First-principles data

| Crystal | Symmetry | System | Method | N(E) within ~0.4 eV of EF [states/eV per atom] |
|---|---|---|---|---|
| SnPtTa₄S₁₂ | P1̄ | - | SOGGA | 0.215 |
| Ti₂Si₂MoC₅ | R3m | Sb on the Si site (site 2 of 2), 1 in 8 | PBEsol | 0.325 |